{"formula": "isolated Zn adatom at the B-type step (triangular microfacet) on Rh(111)", "xc": "transition-state theory on PBEsol", "remark": "the same calculation in r2SCAN+rVV10 missed its lab check on barriers", "hop frequency per pathway along the bottom of the step at 25 °C [s⁻¹]": 1.4e+06, "hop frequency per pathway along the bottom of the step at 100 °C [s⁻¹]": 2.4e+07, "hop frequency per pathway along the bottom of the step at 250 °C [s⁻¹]": 6.3e+08, "hop frequency per pathway along the bottom of the step at 400 °C [s⁻¹]": 3.8e+09}
{"formula": "a single Ag adatom at a B step (with a triangular microfacet) of Pt(111)", "xc": "transition-state theory on RPBE with PBEsol's prefactor", "remark": "the same calculation in r2SCAN+rVV10 missed its lab check on barriers; the program warned about an electronic state", "hop frequency per pathway along the bottom of the step at 25 °C [s⁻¹]": 2.1e+08, "hop frequency per pathway along the bottom of the step at 100 °C [s⁻¹]": 1.3e+09, "hop frequency per pathway along the bottom of the step at 250 °C [s⁻¹]": 9.9e+09, "hop frequency per pathway along the bottom of the step at 400 °C [s⁻¹]": 3.1e+10}
{"formula": "isolated Fe adatom at the B-type step (triangular microfacet) on Cu(111)", "xc": "transition-state theory on PBEsol with r2SCAN+rVV10's prefactor", "remark": "the same calculation in r2SCAN+rVV10 missed its lab check on barriers", "hop frequency per pathway along the bottom of the step at 25 °C [s⁻¹]": 420000, "hop frequency per pathway along the bottom of the step at 100 °C [s⁻¹]": 1e+07, "hop frequency per pathway along the bottom of the step at 250 °C [s⁻¹]": 3.8e+08, "hop frequency per pathway along the bottom of the step at 400 °C [s⁻¹]": 2.8e+09}